Simulation summary

When the (110) surface of SrZrPd2 [P4/mmm] (4.8 Å film) is calculated with LDA (remark: doubtful), the DOS near E_F (about ±0.2 eV) is 0.629 states/eV per atom.